First-principles data

transition-state theory with Eckart tunneling on ωB97M-V//ωB97X-D3(BJ) run on gas-phase protolysis Ta((CH3)3CN)(N(CH3)2)3 + H2O2 → Ta((CH3)3CN)(N(CH3)2)2(OOH) + HN(CH3)2 (remark: this method missed its lab check on rates; part of the path wasn't followed, so the barrier may be higher; overstated, as the saddle lies below the reactants) finished: decadic logarithm of the fraction of reactive collisions in the infinite-pressure limit at 100 °C = -1.3, decadic logarithm of the fraction of reactive collisions in the infinite-pressure limit at 200 °C = -2.3, decadic logarithm of the fraction of reactive collisions in the infinite-pressure limit at 300 °C = -2.9, decadic logarithm of the fraction of reactive collisions in the infinite-pressure limit at 400 °C = -3.3
BEEF-vdW on rev-vdW-DF2 geometries run on bare wurtzite ZnO(10-10), ordered monolayer of the carboxylic acid C7H6O2 (R-COOH → RCOO* + H*, R = phenyl, H* on a surface anion) (remark: not checked against measurements; a small difference, which magnifies errors) finished: differential reaction energy per molecule from 2.39 to 2.98 molecules/nm² (negative = favorable) = -2.6 eV, differential reaction energy per molecule from 2.98 to 3.98 molecules/nm² (negative = favorable) = -1.4 eV
r²SCAN+rVV10 run on free-standing (101) slab of polar orthorhombic (Pca21) HfO₂ with 8 cation layers, polar axis [001], NH occupying surface O sites at a coverage of 1 per 36 Å² on each face (remark: not checked against measurements; includes the effect of the field from its faces' net charge; the bare film is only metastable; it may have no barrier to the lower form; only metastable) finished: energy of reaction of the bare film with NH₃ to release H₂O, per O replaced by NH (exothermic if negative) = 0.945 eV
DFT-PBEsol run on Cl diffusion in Ru (bulk) (remark: the same calculation in r2SCAN missed its lab check) finished: migration energy of the substitutional chlorine–ruthenium vacancy complex = 2.86 eV, migration barrier of the Cl interstitial or interstitialcy = 0.96 eV
DFT-HSE06 run on C vacancy with 3 N in place of 3 Si beside it near the interface of SiO2 on the polar faces of 4H-SiC, at a depth of 3.8 Å in 4H-SiC, measured from interface 1 between its Si face (0001) and SiO₂ (remark: one site in one model) finished: net spin magnetic moment in charge state +5 = 0.00 μB
harmonic transition-state theory on optB88-vdW//rev-vdW-DF2 run on reaction HCl* + O* → OH* + Cl* on Al-terminated θ-CuAl2(001) precovered with 13.7 O per nm², lateral cell area: 1.46 nm² (remark: the same calculation in rev-vdW-DF2 missed its lab check on clean surfaces' barriers; the surface itself rearranges; the layer rearranges into a lower form than its reference; the layer has a lower arrangement that the search missed; the saddle has no imaginary mode on a rigid slab; the layer rearranges into a higher form than its reference, and a lower one may exist; may include a further rebuilding of the surface; may be too fast, as any rise to the separated fragments isn't counted) finished: log10 of the reverse rate constant in s⁻¹ at 300 °C, per site at unit coverages = -8.6
DFT-r2SCAN run on amorphous InGaZnO4 of low density (5.24 g/cm³), O atom (bonded to 1 In and 2 Zn; to 1 In, 1 Ga and 2 Zn without the defect; 3.46 Å from the defect) at an O vacancy with one H 3.1 Å away (charge -1; as H on metal; the missing O was bonded to 1 In, 2 Ga and 1 Zn; the metals nearest to the vacant site are Zn at 1.6 Å, In at 2.0 Å, Ga at 2.3 Å, In at 3.2 Å and Ga at 3.4 Å) (remark: such values missed their lab check; a learned potential made the glass; it may ionize in a larger cell; metals trap two of the electrons, and in HSE06 such forms are almost never as stable as charge +1) finished: C_Q(¹⁷O) = 4.25 MHz, quadrupole asymmetry parameter η = 0.17
PW6B95-D3(BJ)//ωB97X-D3(BJ) run on gas-phase abstraction Cu(hfac)(vtms) + H → Cu(Si(CH2)(CH3)2(CHCH2))(hfac) + H2, hfac: hexafluoroacetylacetonate, vtms: vinyltrimethylsilane, SiC5H12 (remark: the same calculation in ωB97M-V missed its lab check on transition metals' reaction enthalpies) finished: ΔH of reaction at 298 K = -15.0 kJ/mol
DFT-r2SCAN run on amorphous In-Zn oxide (In:Zn = 1:1), Zn atom (bonded to 4 O; 3.65 Å from the defect) (the lower in shift of 2 such) at an O vacancy (charge 0; the missing O was bonded to 1 In and 2 Zn; nearest metals Zn at 1.4 Å, Zn at 1.7 Å, In at 1.9 Å, Zn at 3.4 Å and Zn at 3.5 Å) (remark: not checked against measurements; a learned potential made the glass; with the core hole its sign may differ) finished: Zn 1s binding energy shift without final-state effects, relative to the Zn average in the defect-free film = 0.00 eV, change in the atom's initial-state Zn 1s binding energy on introducing the defect = -0.04 eV
LAK on r²SCAN geometries run on indium zinc oxide (amorphous, 1 In per 5 Zn), O atom (of a hydroxyl; neighbours Zn at 1.97 Å (which has 4 O), Zn at 2.13 Å (4 O), In at 2.30 Å (5 O); H at 1.006 Å; 1.01 Å from the defect) at interstitial H (charge -1; as a hydroxyl; nearest metals Zn at 2.3 Å, Zn at 2.3 Å, Zn at 2.5 Å, Zn at 2.5 Å and In at 2.6 Å) (remark: such values missed their lab check; a learned potential made the glass; it may ionize in a larger cell; metals trap two of the electrons, and in HSE06 such forms are almost never as stable as charge +1) finished: C_Q(¹⁷O) = -3.91 MHz, quadrupole asymmetry parameter η = 0.30
r²SCAN+rVV10 run on amorphous phase of SrTiO₃, reaction Ti-O + H2 → Ti-H + H-O of one molecule with one Ti-O bond, at one 1.84 Å bond picked for a low product, with the attacked Ti bonded to 5 O, and the leaving O to 1 Ti and 4 Sr at angles of 89°, 95°, 105° and 159° to the bond, in the product (remark: a learned potential made the glass; other bonds change too; reducing the cations instead may be far more favourable; the attacked bond doesn't fully break) finished: net Bader charge of the titanium atom under attack = 2.23 e, Bader effective charge of the departing O atom = -1.37 e, QTAIM charge of the molecule's attacking H atom = -0.66 e, net Bader charge on the transferring H = 0.59 e
PBE0-D3(BJ)//ωB97X-D3(BJ) run on gas-phase dissociative ionization e⁻ + Hf(NHtBu)(OMe)3 → Hf(OMe)3⁺ + NHtBu + 2 e⁻ (remark: not checked against measurements) finished: reaction threshold energy from thermochemistry at 0 K = 10.12 eV
HSE06 on r²SCAN geometries run on amorphous 10:1:1 indium-gallium-zinc oxide, In atom (bonded to 5 O at 2.10 to 2.21 Å) (the higher in coupling of 2 such), pristine structure from quench run 7 (remark: such values missed their lab check, which had only other elements; a learned potential made the glass) finished: indium-115 quadrupolar coupling C_Q = 282 MHz
r²SCAN+rVV10 on rescaled r²SCAN geometries run on TaSi₂ in P6₂22, migration of the P interstitial, via a kick-out step in which P replaces a lattice Si atom (remark: not checked against measurements) finished: activation energy for migration along [001] neglecting zero-point energy = 0.79 eV, energy barrier for [001] diffusion with zero-point vibrational energy from r2SCAN = 0.77 eV
r²SCAN+rVV10//rev-vdW-DF2 run on reaction 13/4 W(s) + Al(CH3)3(g) → 1/4 WAl4(s) + 3 WC(s) + 9/2 H2(g) (remark: this method missed its lab check, putting depositions too far uphill) finished: reaction energy without zero-point or thermal corrections = -0.10 eV, Gibbs free energy of reaction at 200 °C and 1 bar partial pressure of each gas = -2.28 eV, Gibbs free energy of reaction at 300 °C and 1 bar partial pressure of each gas = -2.56 eV, Gibbs free energy of reaction at 400 °C and 1 bar partial pressure of each gas = -2.85 eV
rev-vdW-DF2 run on SiH₃SiH₂SiH₂ on Ru/Si-terminated RuSi(110) (CsCl type) with 14.4 Si/nm² precoverage, lateral cell area: 0.97 nm² (remark: the surface itself rearranges) finished: shortest Si(adsorbate)–Si(surface) bond length = 2.36 angstrom, d_Si–H of the adsorbed species = 1.50 angstrom, Si–Si bond length in the adsorbate = 2.35 angstrom
optB88-vdW//rev-vdW-DF2 run on CH₂C(C)O(a) → CHC(C)O(a) + H(a) on RuAl(110)-Al/Ru (remark: the same calculation in rev-vdW-DF2 missed its lab check) finished: E_a from the adsorbed reactant = 1.29 eV
LAK on r²SCAN+rVV10 geometries run on HfS2 (P-3m1) with P on 5.56% of the S sites (1.7×10²¹ cm⁻³), bulk layered structure, periodically repeated neutral impurities, r2SCAN+rVV10 lattice of the pure host, spin-orbit coupling not included (remark: not checked against measurements) finished: Fermi energy measured down from the top of the valence band in the dopant-free host with as many holes and a uniform neutralizing background = 0.268 eV
HSE06-D3(BJ)//r²SCAN+rVV10 run on β-ZrF4(100) with one added ZrF4 unit, reaction Zr(NH2)3* + F* → ZrF(NH2)3(g) at the added Zr atom (originally bonded to 6 F), 1.54 nm² cell (remark: not checked against measurements; a state may be metastable) finished: etch product desorption energy = 3.20 eV
DD-PBE0 on HSE06 geometries run on 4H-SiC, (S_C + Oᵢ) complex, 4H polytype, charge +1, spin 1/2, on the quasi-cubic site of C, about C1 symmetry, nucleus: Si with 4 C at 1.81 to 1.89 Å, 1.81 Å from the atom with the most spin (remark: this charge is never the stable one) finished: Voronoi spin population of the atom = 0.018 electrons
DFT-r2SCAN run on Ni₂Si in Pnma, Mo dissolved, chemical potentials bounded by the elemental phases or spontaneous vacancy formation, competing compounds not considered (remark: this method missed its lab check) finished: Q (V_Ni mechanism, equilibrium, Ni-rich, from the most stable site) = 2.85 eV, activation energy for Ni-vacancy-mediated diffusion at equilibrium under Si-rich conditions, referenced to the most stable site = 2.06 eV
PW6B95-D3(BJ)//ωB97X-D3(BJ) run on the gas-phase protolysis TaF4I + HI → TaF3I2 + HF (remark: the same calculation in ωB97M-V missed its lab check on activation energies; the saddle lies below the separated products) finished: H(TS) − H(separated reactants) at 298 K on the singlet (S = 0) surface = 33.6 kJ/mol
harmonic transition-state theory on RPBE//rev-vdW-DF2 run on reaction Hf(cyclo[CCHCHCHCH])Cp(NH)Cl* → Hf(cyclo[CCHCHCHCH])CpCl* + NH* on Hf/N-terminated HfN(100) finished: base-10 logarithm of the forward reaction rate constant in s⁻¹ at 200 °C = -7.1, base-10 logarithm of the forward reaction rate constant in s⁻¹ at 300 °C = -3.6, base-10 logarithm of the forward reaction rate constant in s⁻¹ at 400 °C = -1.2, log10 of the reverse rate constant in s⁻¹ at 300 °C, per site at unit coverages = 6.5
r²SCAN on r²SCAN+rVV10 geometries run on GaN(0001) surface with 3/4 of the topmost Ga atoms terminated by OH and the remaining 1/4 by H₂O, O atom (in C5HF6O2, which has no bond to the surface; bonded to C; accepting 2 H bonds from O; one of 2 alike) of reacted hexafluoroacetylacetone (enol) (split into C5HF6O2 (with no bond to the surface) and H (on O)), adsorbed at an areal density of 0.95/nm² (remark: the slab has an unscreened polarization field; the surface is metastable, as it has a lower form; other products may be lower) finished: ground-state q_Bader(O) = -1.18 e, q_Bader(O) with the core hole (hole charge included) = -0.72 e, Bader electron gain ΔN of the adsorbate in response to core ionization (overestimates the transferred charge) = 0.11, range of initial-state O 1s core-level shifts among like atoms (max − min) = 0.14 eV
DFT-r2SCAN run on indium zinc oxide (amorphous, 1 In per 2 Zn), O atom (bonded to 2 In and 2 Zn; 2.74 Å from the defect) at an O vacancy holding one H (charge -1; as H on metal; the missing O was bonded to 4 Zn; nearest metals Zn at 1.8 Å, Zn at 1.8 Å, Zn at 2.0 Å, Zn at 2.1 Å and Zn at 2.9 Å) (remark: such values missed their lab check; a learned potential made the glass; it may ionize in a larger cell; metals trap two of the electrons, and in HSE06 such forms are almost never as stable as charge +1) finished: C_Q(¹⁷O) = 1.11 MHz, quadrupole asymmetry parameter η = 0.84
DD-PBE0 on HSE06 geometries run on diamond cubic Si in Fd-3m, Au on Si's site next to S on Si's site, charge +1, spin 1, about C3v symmetry, nucleus: Au with 3 Si at 2.40 Å and 1 S at 2.71 Å, part of the defect and with the most spin (remark: transition-metal guests' couplings missed their lab check; the ground state is unsure; the orbital term is left out, and may be large) finished: A_iso(¹⁹⁷Au) = -39.2 MHz, b(¹⁹⁷Au) (A_∥ = A_iso + 2b) = -10.2 MHz
DFT-r2SCAN run on (210) Ir surface in Fm3̄m, stepped cleavage, 15.5 Å slab, surface cell 4.71 Å × 7.19 Å, γ = 77°, Ir at 1.41 Å depth below the outermost atom finished: net Bader charge = 0.04 e, closest Ir–Ir separation = 2.557 angstrom
DFT-HSE06 run on Ga vacancy near the Al₂O₃/In₀.₅Ga₀.₅As(001) (As-terminated) interface, interface 2 (lower, As-terminated In₀.₅Ga₀.₅As (001) vs Al₂O₃), 8.4 Å into In₀.₅Ga₀.₅As, site with 4 As bonds (remark: one site in one model; a metastable level; this method missed its lab check) finished: vertical charge transition level above the In₀.₅Ga₀.₅As VBM (charge -1 → -2) = 0.48 eV, reorganization energy in the final charge state, q = -1 → -2 = 0.35 eV, vertical charge transition level above the In₀.₅Ga₀.₅As VBM (charge -2 → -1) = 0.05 eV, reorganization energy in the final charge state, q = -2 → -1 = 0.08 eV, ΔQ (-1/-2) = 5.5 amu^½ Å
DFT-HSE06 run on 3C-GaP, (O_P + Si_Ga) complex, charge -1, spin 1/2, about C1 symmetry, nucleus: Ga with 3 P at 2.42 to 2.57 Å and 1 Ga at 2.81 Å, 2.81 Å from the atom with the most spin (remark: this charge is never the stable one; the isotropic part lacks core polarization) finished: ⁶⁹Ga isotropic hyperfine coupling = 2174 MHz, ⁶⁹Ga anisotropic hyperfine parameter b (A∥ = a + 2b) = 19.0 MHz
DD-r²SCAN run on quartz (SiO₂) in P3₂21, (Mg_Si + S_O) complex, most stable geometry for each charge state (remark: not checked against measurements) finished: acceptor level (0/−1) above E_v = 5.60 eV, pressure coefficient of the (0/-1) transition level relative to the valence band maximum = 106 meV/GPa, pressure coefficient of the energy separation from the (0/-1) level up to the CBM = 23 meV/GPa
TASK on r²SCAN geometries run on C-doped InAlP₂ (P-4m2, 1.4×10²¹ cm⁻³, 12.5% of Al sites substituted), ordered alloy, periodic neutral dopants, undoped r2SCAN lattice, site symmetry m, no SOC (remark: not checked against measurements; another form is close in energy, and other methods may prefer it; one dopant per cell can't show mixed charge states) finished: no. of free carriers per dopant (host conduction or valence band) = 0.00
DD-RSH-CAM run on ordered Mg₀.₁₂₅Zn₀.₈₇₅Se in F4̄3m, Siᵢ, chemically ordered alloy finished: nearest-neighbour Si–Se distance, charge state +2 = 2.54 angstrom, nearest-neighbour Si–Zn distance, charge state 0 = 2.29 angstrom, nearest-neighbour Si–Se distance, charge state -1 = 2.27 angstrom, nearest-neighbour Si–Se distance, charge state -2 = 2.29 angstrom